Calculated properties

| formula | case | functional | remark | result |
|---|---|---|---|---|
| amorphous In-Ga oxide (In:Ga = 1:5) | O atom (bonded to 4 Ga; 3.01 Å from the defect) at interstitial H (charge +1; as a hydroxyl; nearest metals Ga at 2.4 Å, Ga at 2.5 Å, Ga at 2.9 Å, In at 3.0 Å and Ga at 3.1 Å) | LAK on r2SCAN geometries | such values missed their lab check; a learned potential made the glass; includes a lasting rearrangement of the glass; the sign means little, as η is near 1 | nuclear quadrupole coupling constant C_Q of ¹⁷O -2.73 MHz |
| a-In-Ga-O (cation ratio In:Ga = 3:1) | O atom (neighbours Ga at 1.96 Å (which has 4 O), Ga at 1.97 Å (4 O), In at 2.17 Å (4 O); 2.24 Å from the defect) at an O vacancy (charge +2; the missing O was bonded to 3 In and 1 Ga; nearest metals Ga at 2.0 Å, In at 2.3 Å, In at 2.7 Å, In at 2.8 Å and In at 3.1 Å) | DFT (r2SCAN) | such values missed their lab check; a learned potential made the glass; the sign means little, as η is near 1 | nuclear quadrupole coupling constant C_Q of ¹⁷O 5.03 MHz; quadrupolar asymmetry 0.89 |
| amorphous In-Ga-Zn-O (In:Ga:Zn = 3:2:1) | O atom (bonded to 1 In and 2 Ga; 2.74 Å from the defect) at interstitial H (charge -1; as a hydroxyl; nearest metals In at 2.6 Å, In at 2.6 Å, Ga at 2.7 Å, In at 2.7 Å and Ga at 3.0 Å) | LAK on r2SCAN geometries | such values missed their lab check; a learned potential made the glass; it may ionize in a larger cell; metals trap two of the electrons, and in HSE06 such forms are almost never as stable as charge +1 | nuclear quadrupole coupling constant C_Q of ¹⁷O 6.01 MHz |
| amorphous In-Ga-Zn-O (In:Ga:Zn = 1:3:2) | O atom (bonded to 1 In and 2 Zn; 3.12 Å from the defect) at an O vacancy with one H 2.2 Å away (charge -1; as H on metal; the missing O was bonded to 3 Ga; the metals nearest to the vacant site are Ga at 1.6 Å, Ga at 1.6 Å, Ga at 2.5 Å, Ga at 3.2 Å and Ga at 3.3 Å) | HSE06 on r2SCAN geometries | such values missed their lab check; a learned potential made the glass; metals trap two of the electrons, and in HSE06 such forms are almost never as stable as charge +1 | nuclear quadrupole coupling constant C_Q of ¹⁷O 3.75 MHz |
| amorphous Ga-Zn oxide (Ga:Zn = 5:1) | O atom (of a hydroxyl; neighbours Ga at 2.03 Å (which has 4 O), Ga at 2.10 Å (5 O), Zn at 2.36 Å (5 O); H at 0.981 Å; 0.98 Å from the defect) at interstitial H (charge +1; as a hydroxyl; nearest metals Ga at 2.4 Å, Ga at 2.4 Å, Ga at 2.5 Å, Ga at 2.9 Å and Zn at 3.1 Å) | LAK on r2SCAN geometries | such values missed their lab check; a learned potential made the glass | nuclear quadrupole coupling constant C_Q of ¹⁷O 7.09 MHz; quadrupolar asymmetry 0.53 |
| amorphous In-Zn oxide (In:Zn = 5:1) | O atom (of a hydroxyl; neighbours In at 2.26 Å (which has 6 O), In at 2.30 Å (5 O), In at 2.33 Å (6 O); H at 1.007 Å; 1.01 Å from the defect) at interstitial H (charge +1; as a hydroxyl; nearest metals In at 2.6 Å, In at 2.7 Å, In at 2.8 Å, In at 2.9 Å and In at 3.0 Å) | LAK on r2SCAN geometries | such values missed their lab check; a learned potential made the glass; the sign means little, as η is near 1 | nuclear quadrupole coupling constant C_Q of ¹⁷O -3.12 MHz; quadrupolar asymmetry 0.74 |
| amorphous InGaZnO4 of low density (5.24 g/cm³) | O atom (bonded to 2 In and 2 Zn; 2.69 Å from the defect) at an O vacancy with one H 2.4 Å away (charge -1; as H on metal; the missing O was bonded to 1 Ga and 2 Zn; the metals nearest to the vacant site are Zn at 1.5 Å, Ga at 1.6 Å, Zn at 1.6 Å, Zn at 3.5 Å and Ga at 3.6 Å) | HSE06 on r2SCAN geometries | such values missed their lab check; a learned potential made the glass; metals trap two of the electrons, and in HSE06 such forms are almost never as stable as charge +1 | nuclear quadrupole coupling constant C_Q of ¹⁷O -1.60 MHz |
| amorphous In-Ga-Zn oxide (In:Ga:Zn = 1:3:6) | O atom (bonded to 1 In, 1 Ga and 1 Zn at 1.84 to 2.12 Å) (the higher in coupling of 2 such), defect-free, quenched sample 5 | r2SCAN with semicore states | such values missed their lab check; a learned potential made the glass | nuclear quadrupole coupling constant C_Q of ¹⁷O 5.25 MHz |
| a-In-Ga-O (cation ratio In:Ga = 1:1) | O atom (bonded to 3 In and 1 Ga; 3.58 Å from the defect) at interstitial H (charge +1; as a hydroxyl; nearest metals Ga at 2.4 Å, Ga at 2.5 Å, Ga at 2.5 Å, Ga at 2.6 Å and In at 3.2 Å) | DFT (r2SCAN) | such values missed their lab check; a learned potential made the glass | nuclear quadrupole coupling constant C_Q of ¹⁷O 4.36 MHz; quadrupolar asymmetry 0.64 |
| a-In-Zn-O (cation ratio In:Zn = 1:2) | O atom (bonded to 1 In and 3 Zn; 2.97 Å from the defect) at an O vacancy holding one H (charge +1; as H on metal; the missing O was bonded to 2 In and 2 Zn; nearest metals Zn at 1.9 Å, In at 2.3 Å, Zn at 2.6 Å, In at 2.7 Å and Zn at 3.1 Å) | LAK on r2SCAN geometries | such values missed their lab check; a learned potential made the glass; the sign means little, as η is near 1 | nuclear quadrupole coupling constant C_Q of ¹⁷O 1.99 MHz |
| amorphous In-Ga-Zn-O (In:Ga:Zn = 2:3:1) | O atom (bonded to 1 In, 2 Ga and 1 Zn at 1.98 to 2.45 Å), sample 6, generated by quenching, no defect introduced | r2SCAN with semicore states | such values missed their lab check; a learned potential made the glass | nuclear quadrupole coupling constant C_Q of ¹⁷O -1.49 MHz |
| a-In-Ga-O (cation ratio In:Ga = 2:1) | O atom (bonded to 3 In and 1 Ga; 3.32 Å from the defect) at interstitial H (charge -1; as H on metal; nearest metals Ga at 1.8 Å, In at 1.9 Å, Ga at 2.5 Å, Ga at 2.9 Å and Ga at 3.1 Å) | HSE06 on r2SCAN geometries | such values missed their lab check; a learned potential made the glass; usually not the lowest form at this charge | nuclear quadrupole coupling constant C_Q of ¹⁷O 3.93 MHz |
| amorphous Ga-Zn oxide (Ga:Zn = 1:2) | O atom (bonded to 2 Ga and 1 Zn; 3.10 Å from the defect) at an O vacancy with one H 3.9 Å away (charge -1; as H on metal; the missing O was bonded to 4 Zn; the metals nearest to the vacant site are Zn at 1.6 Å, Zn at 1.8 Å, Zn at 1.9 Å, Zn at 2.1 Å and Zn at 2.9 Å) | HSE06 on r2SCAN geometries | such values missed their lab check; a learned potential made the glass; it may ionize in a larger cell; metals trap two of the electrons, and in HSE06 such forms are almost never as stable as charge +1 | nuclear quadrupole coupling constant C_Q of ¹⁷O 4.44 MHz |
| amorphous In-Ga oxide (In:Ga = 1:2) | O atom (bonded to 2 In and 1 Ga at 1.81 to 2.08 Å), defect-free, quenched sample 3 | LAK on r2SCAN geometries | such values missed their lab check; a learned potential made the glass | nuclear quadrupole coupling constant C_Q of ¹⁷O 5.17 MHz |
| amorphous In-Ga-Zn-O (In:Ga:Zn = 1:1:2) | O atom (bonded to 1 Ga and 3 Zn; 3.78 Å from the defect) at interstitial H (charge -1; as a hydroxyl; nearest metals Zn at 2.5 Å, Zn at 2.5 Å, Zn at 2.7 Å, Ga at 2.8 Å and In at 3.1 Å) | LAK on r2SCAN geometries | such values missed their lab check; a learned potential made the glass; it may ionize in a larger cell; metals trap two of the electrons, and in HSE06 such forms are almost never as stable as charge +1; includes a lasting rearrangement of the glass | nuclear quadrupole coupling constant C_Q of ¹⁷O -3.18 MHz |
| a-Ga-Zn-O (cation ratio Ga:Zn = 1:5) | O atom (bonded to 4 Zn; 3.30 Å from the defect) at an O vacancy (charge 0; the missing O was bonded to 4 Zn; nearest metals Zn at 1.5 Å, Zn at 1.5 Å, Zn at 1.9 Å, Zn at 2.4 Å and Zn at 3.4 Å) | DFT (r2SCAN) | such values missed their lab check; a learned potential made the glass | nuclear quadrupole coupling constant C_Q of ¹⁷O 2.49 MHz; quadrupolar asymmetry 0.36 |
| a-In-Zn-O (cation ratio In:Zn = 1:3) | O atom (bonded to 1 In and 2 Zn; to 1 In and 3 Zn without the defect; 3.43 Å from the defect) at an O vacancy with one H 3.2 Å away (charge -1; as H on metal; the missing O was bonded to 4 Zn; the metals nearest to the vacant site are Zn at 1.5 Å, Zn at 1.6 Å, Zn at 2.0 Å, Zn at 2.7 Å and Zn at 3.2 Å) | DFT (r2SCAN) | such values missed their lab check; a learned potential made the glass; it may ionize in a larger cell; metals trap two of the electrons, and in HSE06 such forms are almost never as stable as charge +1 | nuclear quadrupole coupling constant C_Q of ¹⁷O 3.68 MHz; quadrupolar asymmetry 0.55 |
| amorphous In-Ga-Zn-O (In:Ga:Zn = 2:1:3) | O atom (bonded to 1 In and 4 Zn; 3.57 Å from the defect) at interstitial H (charge -1; as H on metal; nearest metals Zn at 1.7 Å, In at 1.8 Å, Zn at 2.7 Å, Zn at 2.8 Å and Zn at 3.0 Å) | DFT (r2SCAN) | such values missed their lab check; a learned potential made the glass; usually not the lowest form at this charge; includes a lasting rearrangement of the glass | nuclear quadrupole coupling constant C_Q of ¹⁷O -1.85 MHz; quadrupolar asymmetry 0.52 |
| a-Ga₂O₃ | O atom (bonded to 2 Ga; 2.90 Å from the defect) at an O vacancy with one H 2.3 Å away (charge -1; as H on metal; the missing O was bonded to 3 Ga; the metals nearest to the vacant site are Ga at 1.0 Å, Ga at 1.7 Å, Ga at 3.0 Å, Ga at 3.5 Å and Ga at 3.6 Å) | HSE06 on r2SCAN geometries | such values missed their lab check; a learned potential made the glass; metals trap two of the electrons; includes a lasting rearrangement of the glass | nuclear quadrupole coupling constant C_Q of ¹⁷O -5.22 MHz |
| a-In-Zn-O (cation ratio In:Zn = 1:1) | O atom (bonded to 2 In and 2 Zn; 3.52 Å from the defect) at interstitial H (charge -1; as H on metal; nearest metals Zn at 1.7 Å, In at 1.9 Å, Zn at 2.9 Å, Zn at 3.3 Å and Zn at 3.4 Å) | HSE06 on r2SCAN geometries | such values missed their lab check; a learned potential made the glass; usually not the lowest form at this charge; includes a lasting rearrangement of the glass | nuclear quadrupole coupling constant C_Q of ¹⁷O -3.76 MHz |
| amorphous In-Ga-Zn oxide (In:Ga:Zn = 3:1:2) | O atom (bonded to 1 In, 1 Ga and 1 Zn; to 1 Ga and 2 Zn without the defect; 2.56 Å from the defect) at an O vacancy holding two H (charge 0; as two H on metals; the missing O was bonded to 2 In, 1 Ga and 1 Zn; nearest metals In at 2.0 Å, In at 2.2 Å, Ga at 2.3 Å, Zn at 2.8 Å and Ga at 3.3 Å) | DFT (r2SCAN) | such values missed their lab check; a learned potential made the glass; includes a lasting rearrangement of the glass | nuclear quadrupole coupling constant C_Q of ¹⁷O 4.49 MHz; quadrupolar asymmetry 0.71 |
| amorphous In-Ga-Zn oxide (In:Ga:Zn = 1:4:1) | O atom (bonded to 2 In and 2 Ga; to 2 In and 1 Ga without the defect; 3.46 Å from the defect) at an O vacancy holding two H (charge +2; as one H on metal and a hydroxyl; the missing O was bonded to 2 Ga and 1 Zn; nearest metals Ga at 1.8 Å, Ga at 1.9 Å, Zn at 2.6 Å, Ga at 2.9 Å and Ga at 3.7 Å) | LAK on r2SCAN geometries | such values missed their lab check; a learned potential made the glass | nuclear quadrupole coupling constant C_Q of ¹⁷O -2.00 MHz |
| amorphous In-Ga-Zn-O (In:Ga:Zn = 1:2:1) | O atom (bonded to 1 In and 2 Ga; to 2 In and 2 Ga without the defect; 3.22 Å from the defect) at interstitial H (charge +1; as a hydroxyl; nearest metals Ga at 2.3 Å, Ga at 2.4 Å, In at 2.8 Å, Ga at 2.9 Å and In at 3.0 Å) | DFT (r2SCAN) | such values missed their lab check; a learned potential made the glass; includes a lasting rearrangement of the glass | nuclear quadrupole coupling constant C_Q of ¹⁷O 5.08 MHz; quadrupolar asymmetry 0.69 |
| a-In-Zn-O (cation ratio In:Zn = 2:1) | O atom (bonded to 3 In and 1 Zn at 2.01 to 2.26 Å), sample 4, generated by quenching, no defect introduced | r2SCAN with semicore states | such values missed their lab check; a learned potential made the glass | nuclear quadrupole coupling constant C_Q of ¹⁷O 1.19 MHz |
| amorphous In-Ga-Zn oxide (In:Ga:Zn = 10:1:1) | O atom (bonded to 4 In at 2.08 to 2.39 Å), defect-free, quenched sample 5 | LAK on r2SCAN geometries | such values missed their lab check; a learned potential made the glass; the sign means little, as η is near 1 | nuclear quadrupole coupling constant C_Q of ¹⁷O -2.12 MHz |
| a-Ga-Zn-O (cation ratio Ga:Zn = 1:1) | O atom (of a hydroxyl; neighbours Zn at 1.89 Å (which has 2 O), Zn at 1.97 Å (4 O); H at 0.984 Å; 0.98 Å from the defect) at interstitial H (charge -1; as a hydroxyl; nearest metals Zn at 2.3 Å, Zn at 2.4 Å, Ga at 2.6 Å, Zn at 2.9 Å and Ga at 2.9 Å) | HSE06 on r2SCAN geometries | such values missed their lab check; a learned potential made the glass; metals trap two of the electrons; includes a lasting rearrangement of the glass | nuclear quadrupole coupling constant C_Q of ¹⁷O -4.73 MHz; quadrupolar asymmetry 0.28 |
| a-In₂O₃ | O atom (bonded to 4 In at 2.14 to 2.29 Å), sample 7, generated by quenching, no defect introduced | r2SCAN with semicore states | such values missed their lab check; a learned potential made the glass | nuclear quadrupole coupling constant C_Q of ¹⁷O 2.82 MHz |
| amorphous In-Ga-Zn-O (In:Ga:Zn = 4:1:1) | O atom (bonded to 3 In at 2.05 to 2.14 Å), sample 7, generated by quenching, no defect introduced | LAK on r2SCAN geometries | such values missed their lab check; a learned potential made the glass; the sign means little, as η is near 1 | nuclear quadrupole coupling constant C_Q of ¹⁷O -4.21 MHz |
| amorphous Ga-Zn oxide (Ga:Zn = 2:1) | O atom (bonded to 2 Ga and 1 Zn; 2.48 Å from the defect) at interstitial H (charge +1; as a hydroxyl; nearest metals Ga at 2.4 Å, Ga at 2.4 Å, Ga at 2.6 Å, Ga at 2.9 Å and Ga at 2.9 Å) | HSE06 on r2SCAN geometries | such values missed their lab check; a learned potential made the glass; includes a lasting rearrangement of the glass | nuclear quadrupole coupling constant C_Q of ¹⁷O 6.15 MHz |